| Compound | Space group | Functional | Remark | Enthalpy of mixing ΔH_mix from the P4/nmm end members RbLiBr₂ and RbNaBr₂ [meV per atom] |
|---|---|---|---|---|
| Rb2NaLiBr4 | P4mm | rSCAN | doubtful: it includes the strain energy of another functional's geometry | 4.102 |